Q: What does r2SCAN+rVV10 give for m-phase Hf₀.₅Zr₀.₅O₂ (P21/c) containing calcium at 3.12% and tantalum at 6.25% of all cations (unstressed, disorder represented by a single Zr₁₅Hf₁₄Ta₂CaO₆₄ quasirandom cell) (remark: not checked against measurements)?
A: The isotropic aggregate bulk modulus, (KV + KR)/2 is 175 GPa and the modulus of rigidity (Hill average) is 97 GPa.

Task: estimate the PBEsol result for HfO₂ in the polar orthorhombic Pca2_1 structure with Se substituted on 6.25% of the anion sites (Hf₃₂O₆₀Se₄ supercell, zero stress) (remark: not checked against measurements).
Answer: isotropic aggregate bulk modulus, (KV + KR)/2 197 GPa and modulus of rigidity (Hill average) 82 GPa

Task: estimate the r2SCAN+rVV10 result for cation-codoped polar orthorhombic Hf₀.₅Zr₀.₅O₂ containing Y (6.25% of cation sites) and W (3.12% of cation sites) (unstressed, disorder represented by a single Zr₁₅Hf₁₄Y₂WO₆₄ quasirandom cell) (remark: not checked against measurements).
Answer: isotropic aggregate bulk modulus, (KV + KR)/2 209 GPa and modulus of rigidity (Hill average) 109 GPa

Task: estimate the LDA result for polar orthorhombic (Pca21) Hf0.5Zr0.5O2 with La on 6.25% of the cation sites and Cl on 3.12% of the anion sites (stress-free, one quasi-random Hf15Zr15La2O62Cl2 cell) (remark: not checked against measurements).
Answer: isotropic aggregate bulk modulus, (KV + KR)/2 207 GPa and modulus of rigidity (Hill average) 102 GPa